Task: estimate the PW91 result for Pt2Mo-type Ni2V.
Answer: mean density of states in a window of roughly ±0.2 eV centred on E_F 0.844 states/eV per atom and average Fermi velocity 3.528 10⁵ m/s

Q: What does DFT (LDA) give for Ge6SiC [P3m1]?
A: The mean density of states in a window of roughly ±0.2 eV centred on E_F is 0.068 states/eV per atom.